DFT results

P1 Sc1 Se2 Te2 in No. 187 was studied in PBE+D3(BJ), where its D<sub>calc</sub> equals 5.742 g/cm^3, its mean NN distance equals 2.733 Å, its lattice parameter a equals 3.683 Å, its lattice constant c equals 12.04 Å and its average distance from the P site to its 6 nearest neighbors equals 2.807 Å.

Within r2SCAN meta-GGA, Br2 Ca6 Cl1 P3 in No. 157 is found to have a D<sub>calc</sub> of 2.457 g/cm^3, a mean NN distance of 2.834 Å, a lattice parameter a of 7.431 Å, a lattice constant c of 7.472 Å and an average distance from the P site to its 6 nearest neighbors of 2.853 Å.

Within PBE+D3(BJ), Pt1 S2 Se2 Ti1 in No. 12 is found to have a D<sub>calc</sub> of 6.617 g/cm^3, a mean NN distance of 2.456 Å, a lattice parameter a of 12.32 Å, a unit-cell edge length b of 3.543 Å, a lattice constant c of 5.933 Å and a β (conventional cell) of 115.7 degrees.

Within r2SCAN meta-GGA, Cu1 I6 K2 Sb1 in No. 225 is found to have a D<sub>calc</sub> of 4.280 g/cm^3, a mean NN distance of 3.103 Å, a lattice parameter a of 11.67 Å and an average distance from the I site to its 2 nearest neighbors of 2.918 Å.

Within DFT (PBE), B2CoNi in P4/mmm is found to have a D<sub>calc</sub> of 7.373 g/cm^3, a mean NN distance of 2.150 Å, a lattice parameter a of 2.512 Å, a lattice constant c of 4.968 Å and an average distance from the B site to its 14 nearest neighbors of 2.312 Å.

Within DFT (PBEsol), CsCl-type cobalt monosilicide in No. 221 is found to have a D<sub>calc</sub> of 6.926 g/cm^3, a mean NN distance of 2.384 Å, a lattice parameter a of 2.753 Å and a smallest separation between any cobalt atom and another atom of 2.384 Å. In the lab, CoSi (P213) shows a density of 6.56 g/cm³ (300 K).

antiperovskite Gd<sub>3</sub>AlC (+1% (001) biaxial strain) was studied in DFT (PBE), where its D<sub>calc</sub> equals 6.938 g/cm^3, its mean NN distance equals 2.681 Å, its shortest bond length from C to its first coordination sphere equals 2.457 Å, its d<sub>max</sub> from C to its first coordination shell equals 2.494 Å and its strain perpendicular to the (001) plane equals -0.474 %.

Rb4VS4 in P-43m (-2% biaxial strain in the (110) plane) was studied in DFT (PBE), where its D<sub>calc</sub> equals 2.933 g/cm^3, its mean NN distance equals 2.720 Å, its shortest bond length from V to its first coordination sphere equals 2.246 Å, its d<sub>max</sub> from V to its first coordination shell equals 2.246 Å and its strain perpendicular to the (110) plane equals 1.799 %.